First-principles data

With r2SCAN, we obtain for cubic ZrPdZn2 in F-43m (remark: metallic, and in good metals electrons carry most of the heat) a bulk over shear modulus of 4.29, a longitudinal sound speed of 4.56 km/s, a transverse sound speed of 1.92 km/s, a mean sound speed of 2.18 km/s, a Debye temperature of 257 K and a minimum lattice thermal conductivity of 0.73 W/(m K).

With r2SCAN, we obtain for monoclinic Sc3Hf2Co2 in C2/m (remark: metallic, and in good metals electrons carry most of the heat) a bulk over shear modulus of 2.11, a longitudinal sound speed of 4.34 km/s, a transverse sound speed of 2.34 km/s, a mean sound speed of 2.61 km/s, a Debye temperature of 290 K and a minimum lattice thermal conductivity of 0.70 W/(m K).

Calculations on VPt9Ga2 in P4/mmm with r2SCAN (remark: metallic, and in good metals electrons carry most of the heat) yield a bulk over shear modulus of 2.85, a longitudinal sound speed of 4.44 km/s, a transverse sound speed of 2.17 km/s, a mean sound speed of 2.44 km/s, a Debye temperature of 295 K and a minimum lattice thermal conductivity of 0.81 W/(m K).

Calculations on SrLaPd2P2 in P-3m1 with r2SCAN (remark: metallic, and in good metals electrons carry most of the heat) yield a bulk over shear modulus of 2.15, a longitudinal sound speed of 4.81 km/s, a transverse sound speed of 2.58 km/s, a mean sound speed of 2.88 km/s, a Debye temperature of 308 K and a minimum lattice thermal conductivity of 0.71 W/(m K).

Calculations on tetragonal V2RhAl2 in I4/mmm with r2SCAN (remark: metallic, and in good metals electrons carry most of the heat) yield a bulk over shear modulus of 1.71, a longitudinal sound speed of 7.13 km/s, a transverse sound speed of 4.09 km/s, a mean sound speed of 4.54 km/s, a Debye temperature of 565 K and a minimum lattice thermal conductivity of 1.5 W/(m K).

With r2SCAN, we obtain for cubic MnRhTe in F-43m (remark: metallic, and in good metals electrons carry most of the heat) a bulk over shear modulus of 3.83, a longitudinal sound speed of 4.34 km/s, a transverse sound speed of 1.91 km/s, a mean sound speed of 2.16 km/s, a Debye temperature of 239 K and a minimum lattice thermal conductivity of 0.63 W/(m K).

Calculations on Sc2RhGa2 in C2/m with r2SCAN (remark: metallic, and in good metals electrons carry most of the heat) yield a bulk over shear modulus of 3.28, a longitudinal sound speed of 4.90 km/s, a transverse sound speed of 2.28 km/s, a mean sound speed of 2.57 km/s, a Debye temperature of 290 K and a minimum lattice thermal conductivity of 0.76 W/(m K).

With r2SCAN, we obtain for hexagonal Sc6ZnTe2 in P-62m (remark: metallic, and in good metals electrons carry most of the heat) a bulk over shear modulus of 1.53, a longitudinal sound speed of 5.31 km/s, a transverse sound speed of 3.14 km/s, a mean sound speed of 3.48 km/s, a Debye temperature of 368 K and a minimum lattice thermal conductivity of 0.81 W/(m K).